Simulation summary

With r²SCAN, we obtain for CsMn3O6 in Cm a volume of 15.4 Å³ per atom.
With GGA-PBE, we obtain for Sc4Sb2O in I4/mmm a volume of 20.2 Å³ per atom.